Computed values

We ran r2SCAN+rVV10 on Y6ZnTe5 (C2/m) and found that its R(450 nm) is 23 %, its R(550 nm) is 28 %, its R(633 nm) is 32 % and its R(650 nm) is 33 %.

When Hf2NbB2 (P4/mbm) is calculated with r²SCAN, the R(450 nm) is 43 %, the R(550 nm) is 47 %, the R(633 nm) is 52 % and the R(650 nm) is 54 %.

We ran r²SCAN on Hf3Zr2Sb2 (C2/m) and found that its R(450 nm) is 47 %, its R(550 nm) is 48 %, its R(633 nm) is 50 % and its R(650 nm) is 50 %.

We ran r²SCAN on Y10Ga3Te3 (P-62m) and found that its R(450 nm) is 41 %, its R(550 nm) is 49 %, its R(633 nm) is 46 % and its R(650 nm) is 46 %.

When Ta6Al7 (R-3m) is calculated with r²SCAN, the R(450 nm) is 53 %, the R(550 nm) is 55 %, the R(633 nm) is 56 % and the R(650 nm) is 56 %.

We ran r²SCAN on LiMgPtSb (F-43m) and found that its R(450 nm) is 45 %, its R(550 nm) is 44 %, its R(633 nm) is 44 % and its R(650 nm) is 44 %.

When Hf5Sn3O (P63/mcm) is calculated with r²SCAN, the R(450 nm) is 46 %, the R(550 nm) is 50 %, the R(633 nm) is 49 % and the R(650 nm) is 48 %.

When Ca3Mg2 (P4/mbm) is calculated with r²SCAN, the R(450 nm) is 67 %, the R(550 nm) is 82 %, the R(633 nm) is 83 % and the R(650 nm) is 84 %.